DFT-r2SCAN run on SnGe₄ (space group C2/m), neutral germanium vacancy (VGe) (site 3 of 4), 30-site supercell finished: density of states within about 0.4 eV of the Fermi energy = 0.221 states/eV per atom
DFT-HSE06 run on Ta2WMoSe8 (space group P1), neutral Ta vacancy (site 1 of 2), 24-atom cell finished: density of states within about 0.4 eV of the Fermi energy = 0.238 states/eV per atom
v2-sregTM run on Sc3Cu2Zn (space group P4/mmm) finished: density of states within about 0.4 eV of the Fermi energy = 0.813 states/eV per atom
DFT (LDA) run on Zr₈C₃N₄ (space group C2/m), neutral zirconium vacancy (VZr) (next to 3 C and 3 N), 30-site supercell finished: density of states within about 0.4 eV of the Fermi energy = 0.309 states/eV per atom
r²SCAN+SOC run on Hf5Te4 (space group I4/m), Mo substituting for Hf (12-fold site), 1 in 15 finished: density of states within about 0.4 eV of the Fermi energy = 0.478 states/eV per atom
DFT-r2SCAN run on NpSi₃ (space group P4/mmm), titanium-on-neptunium substitution (TiNp), on 1 of 8 sublattice sites finished: density of states within about 0.4 eV of the Fermi energy = 0.672 states/eV per atom, spin polarization near the Fermi level = 7.19 %, total spin moment m_s of the cell = 3.051 μB, max. atomic spin moment m_s = 3.011 μB
r²SCAN+SOC run on AlCoIrTa (space group P4mm), titanium-on-tantalum substitution (TiTa), on 1 of 8 sublattice sites finished: density of states within about 0.4 eV of the Fermi energy = 0.615 states/eV per atom
rev-vdW-DF2 run on CuIr₂Ta (space group P4/mmm), neutral tantalum-on-copper antisite defect (TaCu), 32-site supercell finished: density of states within about 0.4 eV of the Fermi energy = 0.424 states/eV per atom